First-principles data

vdW-DF2 predicts that BuSH adsorbed on bare W(110) (molecular adsorption, coverage 0.88 nm⁻²) (remark: at best metastable, as a reacted form is lower in r2SCAN+rVV10) has a d_min(S_ads-W_surf) of 2.53 Å.